First-principles data

Pd₇In₅ in C2/m; r²SCAN; ħω_p 5.84 eV; RMS Fermi velocity 8.26 ×10⁵ m/s; ρλ 12.5 ×10⁻¹⁶ Ω m²; ωp,min 4.95 eV; maximum plasma frequency 6.72 eV; figure of merit ρλ along the optimal transport axis 10.0 ×10⁻¹⁶ Ω m²
NiRhZnAl in F-43m; r²SCAN; ħω_p 5.66 eV; RMS Fermi velocity 5.90 ×10⁵ m/s; ρλ 11.4 ×10⁻¹⁶ Ω m²
MgNi9Sb2 in P4/mmm; r²SCAN; ħω_p 2.02 eV; RMS Fermi velocity 2.04 ×10⁵ m/s; ρλ 30.4 ×10⁻¹⁶ Ω m²; ωp,min 1.21 eV; maximum plasma frequency 2.32 eV; figure of merit ρλ along the optimal transport axis 22.9 ×10⁻¹⁶ Ω m²
YSc₆Se₈ in Fm-3m; r²SCAN; ħω_p 4.11 eV; RMS Fermi velocity 5.55 ×10⁵ m/s; ρλ 17.1 ×10⁻¹⁶ Ω m²
Ca₂RuPtN in P4/mmm; r²SCAN; ħω_p 6.28 eV; RMS Fermi velocity 8.34 ×10⁵ m/s; ρλ 10.6 ×10⁻¹⁶ Ω m²; ωp,min 5.89 eV; maximum plasma frequency 7.00 eV; figure of merit ρλ along the optimal transport axis 8.00 ×10⁻¹⁶ Ω m²
Ta₃Ru₅ in Cmmm; r²SCAN; ħω_p 4.42 eV; RMS Fermi velocity 4.48 ×10⁵ m/s; ρλ 12.2 ×10⁻¹⁶ Ω m²; ωp,min 3.85 eV; maximum plasma frequency 4.90 eV; figure of merit ρλ along the optimal transport axis 9.91 ×10⁻¹⁶ Ω m²
Ag₇Te₃S in Cm; r²SCAN; ħω_p 2.34 eV; RMS Fermi velocity 3.70 ×10⁵ m/s; ρλ 36.0 ×10⁻¹⁶ Ω m²; ωp,min 1.43 eV; maximum plasma frequency 2.88 eV; figure of merit ρλ along the optimal transport axis 23.9 ×10⁻¹⁶ Ω m²
TiMnFe2 in P4/mmm; r²SCAN; ħω_p 4.04 eV; RMS Fermi velocity 3.02 ×10⁵ m/s; ρλ 10.4 ×10⁻¹⁶ Ω m²; ωp,min 3.86 eV; maximum plasma frequency 4.13 eV; figure of merit ρλ along the optimal transport axis 10.2 ×10⁻¹⁶ Ω m²
TiMo₂Te₆ in C2/m; r2SCAN+rVV10; ħω_p 1.82 eV; RMS Fermi velocity 3.16 ×10⁵ m/s; ρλ 51.3 ×10⁻¹⁶ Ω m²; ωp,min 1.24 eV; maximum plasma frequency 2.24 eV; figure of merit ρλ along the optimal transport axis 34.4 ×10⁻¹⁶ Ω m²
Sc₃TaRh₁₂ in P4/mmm; r²SCAN; ħω_p 5.02 eV; RMS Fermi velocity 4.10 ×10⁵ m/s; ρλ 9.02 ×10⁻¹⁶ Ω m²; ωp,min 4.65 eV; maximum plasma frequency 5.19 eV; figure of merit ρλ along the optimal transport axis 8.32 ×10⁻¹⁶ Ω m²
Ba₆Bi₂NF in Fm-3m; r2SCAN+rVV10; ħω_p 3.30 eV; RMS Fermi velocity 4.82 ×10⁵ m/s; ρλ 22.5 ×10⁻¹⁶ Ω m²
Y2Pd3Ge2 in C2/m; r²SCAN; ħω_p 3.49 eV; RMS Fermi velocity 4.37 ×10⁵ m/s; ρλ 18.4 ×10⁻¹⁶ Ω m²; ωp,min 2.26 eV; maximum plasma frequency 4.69 eV; figure of merit ρλ along the optimal transport axis 10.5 ×10⁻¹⁶ Ω m²
GaZr₂Te₄ in C2/m; r2SCAN+rVV10; ħω_p 2.83 eV; RMS Fermi velocity 4.93 ×10⁵ m/s; ρλ 31.0 ×10⁻¹⁶ Ω m²; ωp,min 1.91 eV; maximum plasma frequency 3.26 eV; figure of merit ρλ along the optimal transport axis 23.2 ×10⁻¹⁶ Ω m²
WPd₈ in I4/mmm; r²SCAN; ħω_p 4.48 eV; RMS Fermi velocity 4.16 ×10⁵ m/s; ρλ 11.8 ×10⁻¹⁶ Ω m²; ωp,min 4.29 eV; maximum plasma frequency 4.58 eV; figure of merit ρλ along the optimal transport axis 11.7 ×10⁻¹⁶ Ω m²
ScCu₄Zn₈ in I4/mmm; r²SCAN; ħω_p 4.76 eV; RMS Fermi velocity 5.45 ×10⁵ m/s; ρλ 12.7 ×10⁻¹⁶ Ω m²; ωp,min 4.70 eV; maximum plasma frequency 4.90 eV; figure of merit ρλ along the optimal transport axis 12.1 ×10⁻¹⁶ Ω m²
Tm₃Mn₃Ga₂Si in P-62m; r²SCAN; ħω_p 1.80 eV; RMS Fermi velocity 2.30 ×10⁵ m/s; ρλ 39.1 ×10⁻¹⁶ Ω m²; ωp,min 0.85 eV; maximum plasma frequency 2.88 eV; figure of merit ρλ along the optimal transport axis 15.9 ×10⁻¹⁶ Ω m²
YPt₂Ga₃ in P6/mmm; r²SCAN; ħω_p 5.62 eV; RMS Fermi velocity 7.99 ×10⁵ m/s; ρλ 13.7 ×10⁻¹⁶ Ω m²; ωp,min 5.49 eV; maximum plasma frequency 5.87 eV; figure of merit ρλ along the optimal transport axis 13.5 ×10⁻¹⁶ Ω m²
CaScAu₂ in P4/mmm; r²SCAN; ħω_p 5.45 eV; RMS Fermi velocity 5.98 ×10⁵ m/s; ρλ 10.6 ×10⁻¹⁶ Ω m²; ωp,min 4.88 eV; maximum plasma frequency 5.72 eV; figure of merit ρλ along the optimal transport axis 10.3 ×10⁻¹⁶ Ω m²
LaNiSi in P6₃/mmc; r²SCAN; ħω_p 4.33 eV; RMS Fermi velocity 3.98 ×10⁵ m/s; ρλ 12.5 ×10⁻¹⁶ Ω m²; ωp,min 2.47 eV; maximum plasma frequency 5.00 eV; figure of merit ρλ along the optimal transport axis 9.91 ×10⁻¹⁶ Ω m²
Ba₃SrIr in Cc; r2SCAN+rVV10; ħω_p 1.84 eV; RMS Fermi velocity 2.95 ×10⁵ m/s; ρλ 46.0 ×10⁻¹⁶ Ω m²; ωp,min 1.27 eV; maximum plasma frequency 2.16 eV; figure of merit ρλ along the optimal transport axis 34.3 ×10⁻¹⁶ Ω m²
ordered LiAgAuIn₀.₅Al₀.₅ in P-4m2; r²SCAN; ħω_p 7.59 eV; RMS Fermi velocity 12.0 ×10⁵ m/s; ρλ 10.5 ×10⁻¹⁶ Ω m²; ωp,min 7.38 eV; maximum plasma frequency 7.70 eV; figure of merit ρλ along the optimal transport axis 10.1 ×10⁻¹⁶ Ω m²
Nb₅AlSb₂ in I4/mcm; r²SCAN; ħω_p 3.01 eV; RMS Fermi velocity 3.80 ×10⁵ m/s; ρλ 22.3 ×10⁻¹⁶ Ω m²; ωp,min 2.78 eV; maximum plasma frequency 3.41 eV; figure of merit ρλ along the optimal transport axis 18.2 ×10⁻¹⁶ Ω m²
Pd₂Al in Pnma; r²SCAN; ħω_p 5.04 eV; RMS Fermi velocity 6.12 ×10⁵ m/s; ρλ 12.9 ×10⁻¹⁶ Ω m²; ωp,min 3.89 eV; maximum plasma frequency 5.84 eV; figure of merit ρλ along the optimal transport axis 10.9 ×10⁻¹⁶ Ω m²
Sr₂In in Cmcm; r²SCAN; ħω_p 3.23 eV; RMS Fermi velocity 5.37 ×10⁵ m/s; ρλ 28.0 ×10⁻¹⁶ Ω m²; ωp,min 2.25 eV; maximum plasma frequency 4.31 eV; figure of merit ρλ along the optimal transport axis 17.9 ×10⁻¹⁶ Ω m²
Sc₃CSbN in P-3m1; r²SCAN; ħω_p 4.02 eV; RMS Fermi velocity 6.70 ×10⁵ m/s; ρλ 24.5 ×10⁻¹⁶ Ω m²; ωp,min 0.32 eV; maximum plasma frequency 4.92 eV; figure of merit ρλ along the optimal transport axis 16.4 ×10⁻¹⁶ Ω m²
TlPdPu₂S₄ in Cmcm; r²SCAN; ħω_p 1.07 eV; RMS Fermi velocity 1.25 ×10⁵ m/s; ρλ 66.6 ×10⁻¹⁶ Ω m²; ωp,min 0.53 eV; maximum plasma frequency 1.59 eV; figure of merit ρλ along the optimal transport axis 31.4 ×10⁻¹⁶ Ω m²
Ag₄Zn₅Al₂ in P2/m; r²SCAN; ħω_p 6.04 eV; RMS Fermi velocity 9.89 ×10⁵ m/s; ρλ 14.2 ×10⁻¹⁶ Ω m²; ωp,min 5.86 eV; maximum plasma frequency 6.25 eV; figure of merit ρλ along the optimal transport axis 13.6 ×10⁻¹⁶ Ω m²
ordered Hf₀.₅Zr₀.₅AsSe in Imm2; r²SCAN; ħω_p 1.41 eV; RMS Fermi velocity 3.50 ×10⁵ m/s; ρλ 99.3 ×10⁻¹⁶ Ω m²; ωp,min 0.77 eV; maximum plasma frequency 2.15 eV; figure of merit ρλ along the optimal transport axis 46.4 ×10⁻¹⁶ Ω m²
MgIr₅Zn₆ in Immm; r²SCAN; ħω_p 4.57 eV; RMS Fermi velocity 6.28 ×10⁵ m/s; ρλ 16.0 ×10⁻¹⁶ Ω m²; ωp,min 4.00 eV; maximum plasma frequency 5.40 eV; figure of merit ρλ along the optimal transport axis 12.5 ×10⁻¹⁶ Ω m²
Ta₄Nb₃Mn in P4/mmm; r²SCAN; ħω_p 6.72 eV; RMS Fermi velocity 5.34 ×10⁵ m/s; ρλ 6.19 ×10⁻¹⁶ Ω m²; ωp,min 4.53 eV; maximum plasma frequency 7.58 eV; figure of merit ρλ along the optimal transport axis 4.89 ×10⁻¹⁶ Ω m²
SrSc₅In₃ in P6₃/mcm; r²SCAN; ħω_p 1.93 eV; RMS Fermi velocity 2.17 ×10⁵ m/s; ρλ 33.9 ×10⁻¹⁶ Ω m²; ωp,min 1.71 eV; maximum plasma frequency 2.30 eV; figure of merit ρλ along the optimal transport axis 22.2 ×10⁻¹⁶ Ω m²
YIrZn in Cmcm; r²SCAN; ħω_p 3.82 eV; RMS Fermi velocity 4.67 ×10⁵ m/s; ρλ 17.4 ×10⁻¹⁶ Ω m²; ωp,min 2.93 eV; maximum plasma frequency 4.46 eV; figure of merit ρλ along the optimal transport axis 14.5 ×10⁻¹⁶ Ω m²